DFT results

Ca4AgAu3Pb8 (I-42m)
functional: LDA
remark: doubtful: it includes the strain energy of another functional's geometry
energy relative to the composition-weighted average of CaAgPb2 and CaAuPb2 in their P4/nmm forms: -1.352 meV per atom

low quartz (SiO2), substitutional Re impurity at the Si site, 1 in every 9 substituted
functional: HSE
calculated widest band gap in the vicinity of the Fermi level: 2.696 eV
calculated energy of the lowest unoccupied state relative to the highest occupied state: 2.696 eV
total magnetization of the cell: 1 μB
experimental value: undoped SiO2 (quartz, P3121): band gap = 9.0 eV (approximate)

Sc8RuCu2 (C2/m)
functional: optB86b-vdW
electronic density of states near the Fermi level (within about 0.4 eV): 0.875 states/eV per atom

Y3Pd2 (100) surface (P4/mbm), thickness t = 15.4 Å
functional: HSE
calculated bandgap: 0.0 eV

L11 PtCu
functional: optB88-vdW
electronic density of states near the Fermi level (within about 0.4 eV): 0.577 states/eV per atom

TiAl3 (I4/mmm), substitutional Fe impurity at the Al site (site 2 of 5), 4.17% Fe-doped
functional: HSE
electronic density of states near the Fermi level (within about 0.4 eV): 0.289 states/eV per atom
spin polarization P close to the Fermi level: 16.57 %
total magnetization of the cell: 1.611 μB
max. atomic spin moment m_s: 3.274 μB

Sr3CaPt2Pd (R3m)
functional: PET-OMat-S (machine-learned potential)
compression modulus: 42 GPa

Ag7Cu (100) surface (Cmmm), thickness t = 15.5 Å
functional: r²SCAN
average nearest-neighbor distance: 2.743 Å
distance between the top and bottom atomic planes of the slab: 15.05 Å
closest atom–atom distance: 2.658 Å

Hf3Pd12Ag (P4/mmm)
functional: GAM
electronic density of states near the Fermi level (within about 0.4 eV): 0.409 states/eV per atom

Nb6FeSn2 (P31m), substitutional Ge impurity at the Sn site, 1 in every 6 substituted
functional: GGA-PBEsol
ΔE_sub: -1.0 eV

NiSiP2 (P3m1), (11-20) surface, 3.4 Å film
functional: TASK
calculated bandgap: 0.0 eV

Ta3SiGe5 (C2)
functional: GGA-PBEsol
electronic density of states near the Fermi level (within about 0.4 eV): 0.317 states/eV per atom
G_Hill: 122.1 GPa
E_Hill: 295.9 GPa
highest phonon frequency at q = 0 for the cell used in the calculation: 355.4 1/cm
energy relative to the composition-weighted average of TaSi2 and TaGe2 in their P6422 forms: 10.56 meV per atom
VRH Poisson's ratio: 0.211

V2W (10-10) surface (P6_3/mmc), thickness t = 4.2 Å
functional: GGA-PBEsol
surface energy per unit area: 3.3 J m-2

GaAlSb2 (C222)
functional: r²SCAN+SOC
remark: doubtful: it includes the strain energy of another functional's geometry
formation energy from the elements: 0.1 eV per atom

Au3Bi5Sb (P31m)
functional: HSE
electronic density of states near the Fermi level (within about 0.4 eV): 0.440 states/eV per atom

BaLa2Mn2O7 (I4/mmm), neutral Mn vacancy, 24 atoms/cell
functional: vdW-DF-C09
electronic density of states near the Fermi level (within about 0.4 eV): 0.263 states/eV per atom
spin polarization P close to the Fermi level: 91.66 %
total magnetization of the cell: 9 μB
max. atomic spin moment m_s: 2.789 μB

ε-InSe (P-6m2), substitutional Ag impurity at the In site (site 1 of 2), 1 in every 16 substituted
functional: r²SCAN+rVV10
remark: doubtful
ΔE_sub: 2.1 eV

Y3RhAg2Ga3 (P-62m)
functional: MACE-MPA-0 (machine-learned potential)
formation energy from the elements: -0.6 eV per atom

Cd4S3Se (Pm), neutral Cd vacancy (site 4 of 4), 32-atom cell
functional: r²SCAN+D3(BJ)
calculated widest band gap in the vicinity of the Fermi level: 1.599 eV
calculated energy of the lowest unoccupied state relative to the highest occupied state: 0.000 eV

Rh7In3 (C2/m)
functional: rMS-RPBEl
electronic density of states near the Fermi level (within about 0.2 eV): 0.965 states/eV per atom

Co3PtNi2 (001) surface (I4_1/amd), thickness t = 21.0 Å
functional: SOGGA
electronic density of states near the Fermi level (within about 0.2 eV): 1.215 states/eV per atom
spin polarization P close to the Fermi level: -72.30 %
max. atomic spin moment m_s: 1.936 μB

Hf4InGaN2 (11-20) surface (P-6m2), thickness t = 8.0 Å
functional: HISS
vacuum work function: 3.4 eV

YZnRhGe2 (100) surface (I-4m2), thickness t = 6.0 Å
functional: r²SCAN
vacuum work function: 4.3 eV

BaAl3GaO7 (P63)
functional: HSE
calculated bandgap: 6.1 eV

ZrSnSe4 (P21/m)
functional: r²SCAN+D3(BJ)
calculated bandgap: 0.7 eV

Fe2PtNi (I-4m2)
functional: PET-OMat-S (machine-learned potential)
G_Hill: 65.57 GPa
E_Hill: 175.1 GPa
elastic constant C11: 231.0 GPa
elastic constant C12: 169.8 GPa
elastic constant C13: 144.3 GPa
elastic constant C33: 222.2 GPa

Au4Ag (I4/mmm), substitutional In impurity at the Ag site, 1 in every 5 substituted
functional: MS-PBEl
remark: doubtful: it includes the strain energy of another functional's geometry
ΔE_sub: -0.4 eV

MnPt4Ni4 (I4/mmm)
functional: HSE
net spin moment: 1.0 μB/atom

WCoGe (P31m), Sb substituting for Ge (9-fold site), 1 in 9
functional: v2-sregTM
electronic density of states near the Fermi level (within about 0.4 eV): 0.833 states/eV per atom
spin polarization P close to the Fermi level: -23.22 %
total magnetization of the cell: 10.21 μB
max. atomic spin moment m_s: 0.928 μB

β-RbCuC2 (110) surface, thickness t = 12.6 Å
functional: HSE
average nearest-neighbor distance: 1.893 Å
distance between the top and bottom atomic planes of the slab: 9.658 Å
closest atom–atom distance: 1.242 Å

V5W4Ru (P4/mmm), (110) surface, 8.6 Å film
functional: r²SCAN
surface energy per unit area: 3.1 J m-2

Pd3Te, (110) film, thickness ~14 Å, Zr replacing the outermost Pd atoms
functional: HSE
remark: doubtful: the cells may differ in a second way, such as a distortion that only some of them made, so their differences needn't come from the stated change
vacuum work function: 4.7 eV